BiSb3S4Se2 [Cm] / r2SCAN+D3(BJ) / density 5.477 g/cm³ / mean distance to the nearest neighbour 2.661 Å / lattice constant a 18.98 Å / lattice constant b 3.952 Å / lattice constant c 7.005 Å / β of the conventional cell 96.88 °
Mo2Si [No. 140] / r²SCAN / energy of formation -0.3 eV/atom
InGeBiS [P3m1] / PBEsol+D3(BJ) (remark: doubtful) / mean electron mass 0.52 m_e
Sr2Ir2GaSi [P4mm] / LDA / volume 22 Å³/atom
ZrHfZn [No. 107] / PET-MAD-S 1.6 (machine-learned potential) / volume 20 Å³/atom
Cs2Cd2SPo2 [No. 12], +3% uniaxial strain along [001] / r²SCAN / energy relative to the unstrained cell 1.871 meV/atom / uniaxial stress, positive in tension 0.483 GPa
RbLiHgF6 [P312] / r²SCAN / energy of formation -1.9 eV/atom
Pt2PdAl [No. 69] / r²SCAN / energy of formation -0.7 eV/atom
Mg2Cu3P [R-3m], on the lattice of Mg2Cu3As / LDA (VWN) / density of states within about 0.2 eV of the Fermi level 0.278 states/eV per atom
Pb2Sn2HgS5 [No. 8], +1.5% biaxial strain in the (010) plane / r2SCAN+rVV10 / energy relative to the unstrained cell 3.402 meV/atom / mean in-plane stress, positive in tension 1.393 GPa
SnCd4Se5 [I-4], +1% biaxial strain in the (001) plane / B3LYP / calculated band gap 2.2 eV
β-Y2Si2O7 [C2/m] / r²SCAN / mean electronic relative permittivity 3.058 / long-wavelength refractive index (mean over directions) 1.749; vs experimental value: Y2Si2O7 (phase not stated): refractive index 1.744 (at 589 nm, greatest principal value)